First-principles data

When tin at the silicon position (Sn$_\text{Si}$) (site 2 of 2) in AgCa$_2$Si$_3$ (Fmmm) (sublattice concentration 1/12) is calculated with HSE, the substitution energy is 0.45 eV.
We ran r²SCAN on arsenic at the antimony position (As$_\text{Sb}$) in Au$_3$Sb$_2$ (Ibam) (sublattice concentration 1/12) and found that its substitution energy is 0.31 eV.
We ran GGA-PBEsol on Sn substituting for Bi (site 3 of 4) in MgBi4O8 (P1) (1 in 8) and found that its substitution energy is -1.66 eV.
We ran r²SCAN+D4 on As substituting for N in w-BN (P63mc) (1 in 36) and found that its substitution energy is 9.96 eV.
We ran AM05 on lead at the aluminum position (Pb$_\text{Al}$) (site 3 of 3) in Al$_3$GaN$_6$Sc$_2$ (P4mm) (sublattice concentration 1/12) (remark: doubtful: it includes the strain energy of another functional's geometry) and found that its substitution energy is 6.46 eV.
When cadmium at the antimony position (Cd$_\text{Sb}$) in PS$_6$SbSn (R3) (sublattice concentration 1/4) is calculated with r²SCAN, the substitution energy is -0.81 eV.
When nickel at the copper position (Ni$_\text{Cu}$) in CaCuO$_2$ (P4/mmm) (sublattice concentration 1/8) is calculated with DFT-LDA (remark: doubtful: it includes the strain energy of another functional's geometry), the substitution energy is -0.02 eV.
When cadmium at the tin position (Cd$_\text{Sn}$) in ilmenite-type zinc tin trioxide (R$\bar{3}$) (sublattice concentration 1/8) is calculated with HSE, the substitution energy is 5.96 eV.
We ran r²SCAN on chlorine at the selenium position (Cl$_\text{Se}$) (site 2 of 3) in GaLa$_3$MnSe$_7$ (P6$_3$) (sublattice concentration 1/28) (remark: not the ground state) and found that its substitution energy is 0.23 eV.
When zinc at the indium position (Zn$_\text{In}$) (next to 2 Ca, 8 In and 2 Rh) in CaIn$_4$Rh (Pmma) (sublattice concentration 1/16) is calculated with r²SCAN+rVV10+SOC (remark: doubtful: it includes the strain energy of another functional's geometry), the substitution energy is 0.31 eV.
We ran r²SCAN on Zn substituting for Co in ZrIrCo4 (F-43m) (1 in 16) (remark: doubtful: it includes the strain energy of another functional's geometry) and found that its substitution energy is 0.07 eV.
We ran MACE-MPA-0 (machine-learned potential) on tin at the gallium position (Sn$_\text{Ga}$) (site 1 of 3) in Ca$_2$Ga$_4$IrPd$_3$ (C222) (sublattice concentration 1/12) and found that its substitution energy is 0.24 eV.
When zinc at the copper position (Zn$_\text{Cu}$) in Cu$_2$SnTe$_3$ (Cm) (sublattice concentration 1/10) is calculated with BEEF-vdW (remark: doubtful: it includes the strain energy of another functional's geometry), the substitution energy is -0.31 eV.
When iodine at the selenium position (I$_\text{Se}$) (site 1 of 8) in ordered TaW$_{0.5}$Mo$_{0.5}$Se$_4$ (P3m1) (sublattice concentration 1/24) is calculated with MS1 (remark: doubtful: it includes the strain energy of another functional's geometry), the substitution energy is 0.44 eV.
We ran r²SCAN on P substituting for Bi in MgBi2O6 (P42/mnm) (1 in 8) and found that its substitution energy is -2.38 eV.
When aluminum at the germanium position (Al$_\text{Ge}$) (site 3 of 7) in Ge$_7$Si$_2$Sn$_3$ (Cm) (sublattice concentration 1/21) is calculated with HSE (remark: doubtful: it includes the strain energy of another functional's geometry), the substitution energy is 0.35 eV.